DFT results

## single gas-phase pair of neutral V and Cu atoms, lowest electronic state found, head-on collision, by centre-of-mass energy
scalar-relativistic ωB97M-V results
remark: not checked against measurements
r_min at 1 eV: 1.784 angstrom
r_min at 3 eV: 1.645 angstrom
r_min at 10 eV: 1.413 angstrom
r_min at 30 eV: 1.183 angstrom
r_min at 100 eV: 0.935 angstrom
r_min at 300 eV: 0.715 angstrom

## an isolated pair of neutral F and Ca atoms, lowest electronic state found, head-on collision, by centre-of-mass energy
scalar-relativistic ωB97M-V results
remark: not checked against measurements
r_min at 1 eV: 1.392 angstrom
r_min at 3 eV: 1.339 angstrom
r_min at 10 eV: 1.209 angstrom
r_min at 30 eV: 1.006 angstrom
r_min at 100 eV: 0.766 angstrom
r_min at 300 eV: 0.575 angstrom

## an isolated pair of neutral Rb and Os atoms, lowest electronic state found, head-on collision, by centre-of-mass energy
scalar-relativistic r²SCAN results
remark: not checked against measurements; lacks spin-orbit coupling, which matters here
r_min at 1 eV: 2.106 angstrom
r_min at 3 eV: 1.928 angstrom
r_min at 10 eV: 1.681 angstrom
r_min at 30 eV: 1.451 angstrom
r_min at 100 eV: 1.180 angstrom

## single gas-phase pair of neutral Sc and Rh atoms, lowest electronic state found, head-on collision, by centre-of-mass energy
scalar-relativistic MP2 results
remark: not checked against measurements
r_min at 100 eV: 1.003 angstrom
r_min at 300 eV: 0.799 angstrom
r_min at 1000 eV: 0.587 angstrom
r_min at 3000 eV: 0.4026 angstrom

## single gas-phase pair of neutral Mn and Cd atoms, lowest electronic state found, head-on collision, by centre-of-mass energy
scalar-relativistic CCSD(T) results
remark: not checked against measurements
r_min at 1 eV: 2.377 angstrom
r_min at 3 eV: 2.062 angstrom
r_min at 10 eV: 1.713 angstrom
r_min at 30 eV: 1.408 angstrom
r_min at 100 eV: 1.090 angstrom
r_min at 300 eV: 0.831 angstrom

## an isolated pair of neutral Ne and Br atoms, lowest electronic state found, head-on collision, by centre-of-mass energy
scalar-relativistic Hartree-Fock results
remark: not checked against measurements
r_min at 1000 eV: 0.4459 angstrom
r_min at 3000 eV: 0.2924 angstrom

## single gas-phase pair of neutral S and Ga atoms, lowest electronic state found, head-on collision, by centre-of-mass energy
scalar-relativistic ωB97M-V results
remark: not checked against measurements
r_min at 1 eV: 1.589 angstrom
r_min at 3 eV: 1.528 angstrom
r_min at 10 eV: 1.390 angstrom
r_min at 30 eV: 1.192 angstrom
r_min at 100 eV: 0.923 angstrom
r_min at 300 eV: 0.701 angstrom

## single gas-phase pair of neutral Ca and Tc atoms, lowest electronic state found, head-on collision, by centre-of-mass energy
scalar-relativistic CCSD(T) results
remark: not checked against measurements
r_min at 10 eV: 1.525 angstrom
r_min at 30 eV: 1.299 angstrom
r_min at 100 eV: 1.031 angstrom
r_min at 300 eV: 0.806 angstrom
r_min at 1000 eV: 0.574 angstrom
r_min at 3000 eV: 0.3932 angstrom

## single gas-phase pair of neutral Sr and Hf atoms, lowest electronic state found, head-on collision, by centre-of-mass energy
scalar-relativistic CCSD(T) results
remark: not checked against measurements
r_min at 300 eV: 0.936 angstrom
r_min at 1000 eV: 0.689 angstrom
r_min at 3000 eV: 0.510 angstrom

## single gas-phase pair of neutral Fe and Tc atoms, lowest electronic state found, head-on collision, by centre-of-mass energy
scalar-relativistic CCSD(T) results
remark: not checked against measurements
r_min at 10 eV: 1.391 angstrom
r_min at 30 eV: 1.217 angstrom
r_min at 100 eV: 0.999 angstrom
r_min at 300 eV: 0.797 angstrom
r_min at 1000 eV: 0.598 angstrom
r_min at 3000 eV: 0.4188 angstrom

## single gas-phase pair of neutral H and Zn atoms, lowest electronic state found, head-on collision, by centre-of-mass energy
scalar-relativistic r²SCAN results
remark: not checked against measurements
r_min at 1000 eV: 0.1608 angstrom
r_min at 3000 eV: 0.0813 angstrom

## single gas-phase pair of neutral Sc and Ir atoms, lowest electronic state found, head-on collision, by centre-of-mass energy
scalar-relativistic Hartree-Fock results
remark: not checked against measurements; lacks spin-orbit coupling, which matters here
r_min at 3 eV: 1.734 angstrom
r_min at 10 eV: 1.512 angstrom
r_min at 30 eV: 1.310 angstrom
r_min at 100 eV: 1.068 angstrom

## single gas-phase pair of neutral Ne and Cs atoms, lowest electronic state found, head-on collision, by centre-of-mass energy
scalar-relativistic ωB97M-V results
remark: not checked against measurements
r_min at 1 eV: 2.280 angstrom
r_min at 3 eV: 1.982 angstrom
r_min at 10 eV: 1.633 angstrom
r_min at 30 eV: 1.298 angstrom
r_min at 100 eV: 0.989 angstrom
r_min at 300 eV: 0.755 angstrom

## single gas-phase pair of neutral Ne and Se atoms, lowest electronic state found, head-on collision, by centre-of-mass energy
scalar-relativistic ωB97M-V results
remark: not checked against measurements
r_min at 1 eV: 2.134 angstrom
r_min at 3 eV: 1.723 angstrom
r_min at 10 eV: 1.369 angstrom
r_min at 30 eV: 1.115 angstrom
r_min at 100 eV: 0.870 angstrom
r_min at 300 eV: 0.660 angstrom

## single gas-phase pair of neutral Ru and Sb atoms, lowest electronic state found, head-on collision, by centre-of-mass energy
scalar-relativistic MP2 results
remark: not checked against measurements
r_min at 1 eV: 1.883 angstrom
r_min at 3 eV: 1.816 angstrom
r_min at 10 eV: 1.678 angstrom
r_min at 30 eV: 1.477 angstrom
r_min at 100 eV: 1.217 angstrom

## an isolated pair of neutral O and Pt atoms, lowest electronic state found, head-on collision, by centre-of-mass energy
scalar-relativistic PBE0 results
remark: not checked against measurements; lacks spin-orbit coupling, which matters here
r_min at 1 eV: 1.375 angstrom
r_min at 3 eV: 1.333 angstrom
r_min at 10 eV: 1.236 angstrom
r_min at 30 eV: 1.091 angstrom
r_min at 100 eV: 0.884 angstrom

## an isolated pair of neutral F and Hg atoms, lowest electronic state found, head-on collision, by centre-of-mass energy
scalar-relativistic CCSD(T) results
remark: not checked against measurements
r_min at 1 eV: 1.647 angstrom
r_min at 3 eV: 1.557 angstrom
r_min at 10 eV: 1.397 angstrom
r_min at 30 eV: 1.205 angstrom
r_min at 100 eV: 0.959 angstrom
r_min at 300 eV: 0.733 angstrom

## single gas-phase pair of neutral Ca and Sr atoms, lowest electronic state found, head-on collision, by centre-of-mass energy
scalar-relativistic ωB97M-V results
remark: not checked against measurements
r_min at 1 eV: 3.146 angstrom
r_min at 3 eV: 2.461 angstrom
r_min at 10 eV: 1.827 angstrom
r_min at 30 eV: 1.453 angstrom
r_min at 100 eV: 1.097 angstrom
r_min at 300 eV: 0.819 angstrom

## single gas-phase pair of neutral P and Cl atoms, lowest electronic state found, head-on collision, by centre-of-mass energy
scalar-relativistic LDA results
remark: not checked against measurements
r_min at 1000 eV: 0.4272 angstrom
r_min at 3000 eV: 0.2627 angstrom

## single gas-phase pair of neutral S and Cs atoms, lowest electronic state found, head-on collision, by centre-of-mass energy
scalar-relativistic MP2 results
remark: not checked against measurements
r_min at 1 eV: 2.051 angstrom
r_min at 3 eV: 1.931 angstrom
r_min at 10 eV: 1.704 angstrom
r_min at 30 eV: 1.445 angstrom
r_min at 100 eV: 1.144 angstrom
r_min at 300 eV: 0.849 angstrom

## single gas-phase pair of neutral Sr and Xe atoms, lowest electronic state found, head-on collision, by centre-of-mass energy
scalar-relativistic CCSD(T) results
remark: not checked against measurements
r_min at 1000 eV: 0.706 angstrom
r_min at 3000 eV: 0.497 angstrom

## an isolated pair of neutral N and Al atoms, lowest electronic state found, head-on collision, by centre-of-mass energy
scalar-relativistic MP2 results
remark: not checked against measurements
r_min at 1 eV: 1.364 angstrom
r_min at 3 eV: 1.289 angstrom
r_min at 10 eV: 1.147 angstrom
r_min at 30 eV: 0.949 angstrom
r_min at 100 eV: 0.675 angstrom
r_min at 300 eV: 0.4726 angstrom

## single gas-phase pair of neutral He and Mo atoms, lowest electronic state found, head-on collision, by centre-of-mass energy
scalar-relativistic ωB97M-V results
remark: not checked against measurements
r_min at 1000 eV: 0.2626 angstrom
r_min at 3000 eV: 0.1476 angstrom

## single gas-phase pair of neutral F and Rb atoms, lowest electronic state found, head-on collision, by centre-of-mass energy
scalar-relativistic ωB97M-V results
remark: not checked against measurements
r_min at 1000 eV: 0.4398 angstrom
r_min at 3000 eV: 0.287 angstrom